First-principles data

| Compound | System | Theory | Remark | Electric quadrupole coupling constant C_Q of the O-17 nucleus [MHz] |
|---|---|---|---|---|
| amorphous indium zinc oxide with an atomic In:Zn ratio of 2:1 | O atom (bonded to 3 In; 3.17 Å from the defect) at two interstitial H from a split H2 (charge 0; as one H on metal and a hydroxyl; the metals nearest to either H are Zn at 1.6 Å, Zn at 1.7 Å, In at 2.6 Å, Zn at 2.6 Å and In at 2.6 Å) | LAK on r2SCAN geometries | such values missed their lab check; a learned potential made the glass | 2.30 |
| amorphous indium zinc oxide with an atomic In:Zn ratio of 1:2 | O atom (bonded to 2 In and 2 Zn; 2.65 Å from the defect) at an O vacancy with two H 4.3 Å away (charge 0; as two H on metals; the missing O was bonded to 4 In; the metals nearest to the vacant site are In at 2.2 Å, In at 2.7 Å, In at 2.7 Å, In at 2.9 Å and Zn at 3.0 Å) | LAK on r2SCAN geometries | such values missed their lab check; a learned potential made the glass; includes a lasting rearrangement of the glass | 2.52 |